Computed values

At the GGA-PBEsol level, a (0001)-oriented film of Al2O3 (around 9 Å in thickness) shows an ionization potential (IP) of 6.7 eV.